| Crystal | Space group | Case | Theory | Theoretical band gap [eV] |
|---|---|---|---|---|
| hexagonal-diamond germanium | P6₃/mmc, hexagonal | ε_[11-20] = -1.5%, uniaxial | GGA-PBE | 0.00 |